Computed values

r2SCAN predicts that Cu2ZnSiTe2Se2 [Fmm2] (at 8 GPa) has a volume of 21.5 Å³ per atom.
r2SCAN predicts that NiRhAl4 [P3m1] has a volume of 14.1 Å³ per atom.
PET-OMat-S (machine-learned potential) predicts that CuIrMoW [#25] (at 5 GPa) has a volume of 14.3 Å³ per atom.
PBEsol predicts that SrBi2NbO6 [R3] has a volume of 15.0 Å³ per atom.